splitting of Mo(CO)(NO)* into co-products Mo(NO)* and CO* on the (321) face of molybdenum was studied in harmonic transition-state theory on RPBE//rev-vdW-DF2 (remark: a lower path, on which other bonds change too, may exist), where its log10 of the forward rate constant in s⁻¹ (200 °C) equals 2.7, its log10 of the forward rate constant in s⁻¹ (300 °C) equals 4.5 and its log10 of the forward rate constant in s⁻¹ (400 °C) equals 5.8. the reaction SiH3* → SiH2* + H* on Si-terminated TiSi(210) (axes b < c < a) was studied in harmonic transition-state theory on RPBE//rev-vdW-DF2, where its log10 of the forward rate constant in s⁻¹ (200 °C) equals 11.0, its log10 of the forward rate constant in s⁻¹ (300 °C) equals 11.4, its log10 of the forward rate constant in s⁻¹ (400 °C) equals 11.7 and its log10 of the backward rate constant in s⁻¹ (300 °C, per site at unit coverages) equals 12.2. N₂* → 2 N* on F-precovered Rh(111) (11.9 F/nm²) (cell cross-section 1.01 nm^2) was studied in harmonic transition-state theory on r²SCAN+rVV10//rev-vdW-DF2 (remark: the same calculation in rev-vdW-DF2 missed its lab check on clean surfaces' barriers; the layer rearranges into a higher form than its reference, and a lower one may exist; the slab's lower magnetic state isn't used), where its log10 of the forward rate constant in s⁻¹ (200 °C) equals -36.1, its log10 of the forward rate constant in s⁻¹ (300 °C) equals -27.8, its log10 of the forward rate constant in s⁻¹ (400 °C) equals -21.9, its log10 of the backward rate constant in s⁻¹ (300 °C, per site at unit coverages) equals -14.1 and its log10 of the reaction probability per collision from the gas (300 °C, if the layer doesn't block it) equals -38.3. the surface dissociation step N(CH₃)₂* + * → CH₃NCH₂* + H* on Al/Sc-terminated Al₃Sc(111) was studied in harmonic transition-state theory on r²SCAN+rVV10//rev-vdW-DF2 (remark: the same calculation in rev-vdW-DF2 missed its lab check on barriers), where its log10 of the forward rate constant in s⁻¹ (200 °C) equals 5.5, its log10 of the forward rate constant in s⁻¹ (300 °C) equals 6.8, its log10 of the forward rate constant in s⁻¹ (400 °C) equals 7.7 and its log10 of the backward rate constant in s⁻¹ (300 °C, per site at unit coverages) equals 1.1. Within harmonic transition-state theory on RPBE//rev-vdW-DF2, the reaction AlH(N(CH3)2)* → Al(N(CH3)2)* + H* on Al-terminated RuAl(100) is found to have a log10 of the forward rate constant in s⁻¹ (200 °C) of 3.4, a log10 of the forward rate constant in s⁻¹ (300 °C) of 5.1, a log10 of the forward rate constant in s⁻¹ (400 °C) of 6.4 and a log10 of the backward rate constant in s⁻¹ (300 °C, per site at unit coverages) of 8.9. the bond scission of adsorbed IrO(CH₂CHCH₂) that gives Ir(CH₂CHCH₂)* and O* on iridium (111) was studied in harmonic transition-state theory on rev-vdW-DF2 (remark: this method missed its lab check on barriers), where its log10 of the forward rate constant in s⁻¹ (200 °C) equals 8.5, its log10 of the forward rate constant in s⁻¹ (300 °C) equals 9.3, its log10 of the forward rate constant in s⁻¹ (400 °C) equals 9.9 and its log10 of the backward rate constant in s⁻¹ (300 °C, per site at unit coverages) equals 7.5. Within harmonic transition-state theory on r²SCAN+rVV10//rev-vdW-DF2, the surface reaction cyclo[C(CH₂CH₃)(SiH₂)CHCHCHCH](ads) → EtCp(ads) + SiH₂(ads) on NiSi(111) with mixed Ni/Si termination (remark: the same calculation in rev-vdW-DF2 missed its lab check on barriers; a lower path, on which other bonds change too, may exist) is found to have a log10 of the forward rate constant in s⁻¹ (200 °C) of 2.9, a log10 of the forward rate constant in s⁻¹ (300 °C) of 5.0, a log10 of the forward rate constant in s⁻¹ (400 °C) of 6.5 and a log10 of the backward rate constant in s⁻¹ (300 °C, per site at unit coverages) of -3.3. the reaction TiI4* + H* → TiI3* + HI* on N/Ti-terminated TiN(100) was studied in harmonic transition-state theory on optB88-vdW//rev-vdW-DF2 (remark: the same calculation in rev-vdW-DF2 missed its lab check on barriers; an adsorbed state has a lower form, perhaps behind a barrier; a lower path, on which other bonds change too, may exist; DFT didn't follow the whole path), where its log10 of the forward rate constant in s⁻¹ (200 °C, per site at unit coverages) equals 6.3, its log10 of the forward rate constant in s⁻¹ (300 °C, per site at unit coverages) equals 7.3 and its log10 of the forward rate constant in s⁻¹ (400 °C, per site at unit coverages) equals 7.9. Within harmonic transition-state theory on RPBE//rev-vdW-DF2, the reaction CHCHCHC* → CCHCHC* + H* on Si/Ti-terminated C54-TiSi2(131) (axes a < b < c) is found to have a log10 of the forward rate constant in s⁻¹ (200 °C) of 2.7, a log10 of the forward rate constant in s⁻¹ (300 °C) of 4.5, a log10 of the forward rate constant in s⁻¹ (400 °C) of 5.8 and a log10 of the backward rate constant in s⁻¹ (300 °C, per site at unit coverages) of 8.8. Within harmonic transition-state theory on optB88-vdW//rev-vdW-DF2, the reaction NiHCl* + H* → NiCl* + H2* on Al/Ni-terminated NiAl(110) (remark: the same calculation in rev-vdW-DF2 missed its lab check on barriers) is found to have a log10 of the forward rate constant in s⁻¹ (200 °C, per site at unit coverages) of 1.7, a log10 of the forward rate constant in s⁻¹ (300 °C, per site at unit coverages) of 3.7, a log10 of the forward rate constant in s⁻¹ (400 °C, per site at unit coverages) of 5.1 and a log10 of the backward rate constant in s⁻¹ (300 °C, per site at unit coverages) of 5.4. *CH₂C(CH₂)N → *CH₂CN + *CH₂ on the Si-terminated (111) facet of CoSi₂ was studied in harmonic transition-state theory on optB88-vdW//rev-vdW-DF2 (remark: the same calculation in rev-vdW-DF2 missed its lab check on barriers), where its log10 of the forward rate constant in s⁻¹ (200 °C) equals -4.9, its log10 of the forward rate constant in s⁻¹ (300 °C) equals -1.6, its log10 of the forward rate constant in s⁻¹ (400 °C) equals 0.7 and its log10 of the backward rate constant in s⁻¹ (300 °C, per site at unit coverages) equals 4.9. CH₃C(CH₂)N(ads) → CH₃CCH₂(ads) + N(ads) on Al-terminated θ-phase CuAl₂(001) was studied in harmonic transition-state theory on optB88-vdW//rev-vdW-DF2 (remark: the same calculation in rev-vdW-DF2 missed its lab check on barriers), where its log10 of the forward rate constant in s⁻¹ (200 °C) equals 3.2, its log10 of the forward rate constant in s⁻¹ (300 °C) equals 4.9, its log10 of the forward rate constant in s⁻¹ (400 °C) equals 6.0 and its log10 of the backward rate constant in s⁻¹ (300 °C, per site at unit coverages) equals -0.6. Within harmonic transition-state theory on RPBE//rev-vdW-DF2, the elementary step MoF₆* + SiH₃* → MoF₅* + SiH₃F* on Si-terminated tetragonal MoSi₂(112) (remark: the saddle is only one stage's, and another may be higher; DFT didn't follow the whole path) is found to have a log10 of the forward rate constant in s⁻¹ (200 °C, per site at unit coverages) of -5.7, a log10 of the forward rate constant in s⁻¹ (300 °C, per site at unit coverages) of -2.6, a log10 of the forward rate constant in s⁻¹ (400 °C, per site at unit coverages) of -0.4 and a log10 of the backward rate constant in s⁻¹ (300 °C, per site at unit coverages) of 0.5. the reaction cyclo[C(C(C)(CH))CHCHCCHCH]* → CHCHC(C(C)(CH))CHCHC* on Ru(10-11) was studied in harmonic transition-state theory on RPBE//rev-vdW-DF2, where its log10 of the forward rate constant in s⁻¹ (200 °C) equals 2.8, its log10 of the forward rate constant in s⁻¹ (300 °C) equals 4.7, its log10 of the forward rate constant in s⁻¹ (400 °C) equals 6.0 and its log10 of the backward rate constant in s⁻¹ (300 °C) equals 1.3. Within harmonic transition-state theory on optB88-vdW//rev-vdW-DF2, H loss from adsorbed C₂H₅ to give CH₃CH* and H* on β-Mo₂N(001) with Mo/N termination (remark: the same calculation in rev-vdW-DF2 missed its lab check on barriers) is found to have a log10 of the forward rate constant in s⁻¹ (200 °C) of 6.9, a log10 of the forward rate constant in s⁻¹ (300 °C) of 7.9, a log10 of the forward rate constant in s⁻¹ (400 °C) of 8.7 and a log10 of the backward rate constant in s⁻¹ (300 °C, per site at unit coverages) of 6.3. Within harmonic transition-state theory on optB88-vdW//rev-vdW-DF2, the reaction CH3CH(CH3)NC(CH3)(O)NCH(CH3)CH3* → iPr-amd* + O* on Co(0001) (iPr-amd: N,N'-diisopropylacetamidinate) (remark: the same calculation in rev-vdW-DF2 missed its lab check on barriers) is found to have a log10 of the forward rate constant in s⁻¹ (200 °C) of 12.2, a log10 of the forward rate constant in s⁻¹ (300 °C) of 12.5, a log10 of the forward rate constant in s⁻¹ (400 °C) of 12.6 and a log10 of the backward rate constant in s⁻¹ (300 °C, per site at unit coverages) of -1.6. the Al(CH₃)₂Cl* + TiF₄* → Al(CH₃)₂ClF* + TiF₃* step on the (110) surface of Al₃Ti with Al termination was studied in harmonic transition-state theory on RPBE//rev-vdW-DF2 (remark: an adsorbate has partly split; only an estimate, as no saddle converged), where its log10 of the forward rate constant in s⁻¹ (200 °C, per site at unit coverages) equals 0.4, its log10 of the forward rate constant in s⁻¹ (300 °C, per site at unit coverages) equals 2.4 and its log10 of the forward rate constant in s⁻¹ (400 °C, per site at unit coverages) equals 3.8. Within harmonic transition-state theory on rev-vdW-DF2, *Al(CH₃)₂BrCl → *Al(CH₃)BrCl + *CH₃ on the Al-terminated (110) facet of Al₃Ta (remark: this method missed its lab check on barriers; only an estimate, as no saddle converged) is found to have a log10 of the forward rate constant in s⁻¹ (200 °C) of 2.1, a log10 of the forward rate constant in s⁻¹ (300 °C) of 3.8, a log10 of the forward rate constant in s⁻¹ (400 °C) of 4.9 and a log10 of the backward rate constant in s⁻¹ (300 °C, per site at unit coverages) of -0.5. the reaction chd* → cyclo[CH2CHCHCHCHCH]* + H* on Si-terminated Mo3Si(110) (chd: 1,3-cyclohexadiene) was studied in harmonic transition-state theory on rev-vdW-DF2 (remark: this method missed its lab check on barriers), where its log10 of the forward rate constant in s⁻¹ (200 °C) equals 6.5, its log10 of the forward rate constant in s⁻¹ (300 °C) equals 7.6, its log10 of the forward rate constant in s⁻¹ (400 °C) equals 8.4, its log10 of the backward rate constant in s⁻¹ (300 °C, per site at unit coverages) equals 8.1 and its log10 of the reaction probability per collision from the gas (300 °C) equals 0.0. SiH₂Cl₂* -> SiHCl₂* + H* on PtSi(011) with Si termination, in the b < a < c setting was studied in harmonic transition-state theory on rev-vdW-DF2 (remark: this method missed its lab check on barriers), where its log10 of the forward rate constant in s⁻¹ (200 °C) equals 9.2, its log10 of the forward rate constant in s⁻¹ (300 °C) equals 9.7, its log10 of the forward rate constant in s⁻¹ (400 °C) equals 10.1, its log10 of the backward rate constant in s⁻¹ (300 °C, per site at unit coverages) equals -1.1 and its log10 of the reaction probability per collision from the gas (300 °C) equals -3.1. the reaction cyclo[C(CH3)(SiH)CHCHCHCH]* → (MeCp)* + SiH* on Sc/Si-terminated ScSi(010) (axes c < a < b) was studied in harmonic transition-state theory on optB88-vdW//rev-vdW-DF2 (remark: the same calculation in rev-vdW-DF2 missed its lab check on barriers; the program warned about an electronic state), where its log10 of the forward rate constant in s⁻¹ (200 °C) equals 9.6, its log10 of the forward rate constant in s⁻¹ (300 °C) equals 10.0, its log10 of the forward rate constant in s⁻¹ (400 °C) equals 10.4 and its log10 of the backward rate constant in s⁻¹ (300 °C, per site at unit coverages) equals -3.9. the reaction CH₃CH(CH₃)NC(CH₃)NC(CH₂)CH₂* + O* → CH₃CH(CH₂)NC(CH₃)NC(CH₂)CH₂* + OH* on the Cu(111) surface was studied in harmonic transition-state theory on RPBE//rev-vdW-DF2, where its log10 of the forward rate constant in s⁻¹ (200 °C, per site at unit coverages) equals 0.2, its log10 of the forward rate constant in s⁻¹ (300 °C, per site at unit coverages) equals 2.4, its log10 of the forward rate constant in s⁻¹ (400 °C, per site at unit coverages) equals 3.9 and its log10 of the backward rate constant in s⁻¹ (300 °C, per site at unit coverages) equals 4.5. scission of surface-bound O₂ to 2 surface-bound O atoms on the Al/Ir termination of IrAl(110) was studied in harmonic transition-state theory on r²SCAN+rVV10//rev-vdW-DF2 (remark: the same calculation in rev-vdW-DF2 missed its lab check on barriers; it probably has a faster way to split; the saddle is mainly another motion than the bond's breaking), where its log10 of the forward rate constant in s⁻¹ (200 °C) equals 11.7, its log10 of the forward rate constant in s⁻¹ (300 °C) equals 11.8, its log10 of the forward rate constant in s⁻¹ (400 °C) equals 12.0, its log10 of the backward rate constant in s⁻¹ (300 °C, per site at unit coverages) equals -27.1 and its log10 of the reaction probability per collision from the gas (300 °C) equals 0.0.